r2SCAN+SOC predicts that zirconium incorporated on the titanium sublattice (site 3 of 3) in Ti3CrAl2C2 (space group P3m1) (1 in every 12 substituted) (remark: doubtful: it includes the strain energy of another functional's geometry) has a ΔE_sub of 0.6 eV.

vdW-DF3-opt2 gives germanium incorporated on the aluminum sublattice in C11b Cr2Al (1 in every 9 substituted) a ΔE_sub of 0.2 eV.

r2SCAN predicts that nitrogen incorporated on the carbon sublattice (site 1 of 3) in Zr6C5O (space group C2/m) (1 in every 20 substituted) has a ΔE_sub of -1.8 eV.

LDA predicts that zinc incorporated on the silver sublattice in Au6Ag (space group P4/mmm) (1 in every 4 substituted) (remark: doubtful: it includes the strain energy of another functional's geometry) has a ΔE_sub of -0.4 eV.

MACE-MPA-0 (machine-learned potential) predicts that phosphorus incorporated on the nitrogen sublattice (next to 3 In, 1 Sc and 2 Y) in YScInN3 (space group P2/m) (1 in every 12 substituted) has a ΔE_sub of 1.0 eV.

r2SCAN gives nitrogen incorporated on the oxygen sublattice in K2SO3 (space group P-3m1) (1 in every 18 substituted) (remark: doubtful: it includes the strain energy of another functional's geometry) a ΔE_sub of 4.4 eV.

r2SCAN gives Te substituting for Ga (site 1 of 2) in monoclinic Ga2S3 (space group Cc) (1 in 24) a ΔE_sub of 3.7 eV.

r2SCAN gives molybdenum incorporated on the tungsten sublattice in HfWTi2O8 (space group P-4m2) (1 in every 4 substituted) (remark: doubtful) a ΔE_sub of -0.5 eV.

r2SCAN+D3(BJ) gives niobium incorporated on the aluminum sublattice (6-fold site) in Pt2Al3 (space group P-3m1) (1 in every 18 substituted) a ΔE_sub of 2.6 eV.

r2SCAN gives cadmium incorporated on the magnesium sublattice in MgRhPdZn (space group F-43m) (1 in every 8 substituted) a ΔE_sub of 0.9 eV.

PBEsol gives cadmium incorporated on the palladium sublattice (site 3 of 3) in PtPd5GeSi2 (space group Amm2) (1 in every 20 substituted) a ΔE_sub of 1.1 eV.

r2SCAN gives zinc incorporated on the copper sublattice (site 2 of 2) in Cu3VS2Te2 (space group Cmm2) (1 in every 12 substituted) a ΔE_sub of 0.0 eV.